rVV10 gives HfS4Sn [P3m1, #156] (uniaxial [1-100] strain of +4.5%) a computed minimum direct energy gap of 1.424 eV. r2SCAN predicts that AlGa2InSb4 [Amm2, #38] (biaxially strained by -3% in the (100) plane, cell otherwise fixed) has a computed minimum direct energy gap of 0.548 eV. r2SCAN+D3(BJ) predicts that F5Fr2Rh [P4/mmm, #123] has a computed minimum direct energy gap of 0.810 eV. HSE06 predicts that AlGa3N2P2 [Cmm2, #35] has a computed minimum direct energy gap of 0.489 eV.